DFT results

When Ag3 Hf4 Ru1 (P4/mmm) is calculated with DFT-r2SCAN, the formation energy is -0.13 eV/atom.
We ran SevenNet-l3i5 (machine-learned potential) on Mo1 N3 Nb3 (Immm) and found that its formation energy is -0.77 eV/atom.
We ran SG4 on Sr2Zr2N5 (P4/mmm) and found that its formation energy is -0.79 eV/atom.
When Ba2 Fe1 Ru1 Se6 (Fm-3m) is calculated with DFT-HSE06 (remark: doubtful: it includes the strain energy of another functional's geometry), the formation energy is -0.88 eV/atom.
We ran MACE-MPA-0 (machine-learned potential) on Mo2 Nb4 Ta3 (P-3m1) and found that its formation energy is -0.04 eV/atom.
When Mg2HgZn2Te5 (I-4m2) is calculated with PET-MAD-S 1.6+D3(BJ) (machine-learned potential), the formation energy is -0.68 eV/atom.
We ran DFT-r2SCAN on Ag7 Al1 (Fmmm) and found that its formation energy is -0.02 eV/atom.
When O3 P2 (R3m) is calculated with rVV10, the formation energy is -1.56 eV/atom. In the lab, P4O6 (P21/m) shows a formation enthalpy of -1640 kJ/mol (298 K, relative to white phosphorus).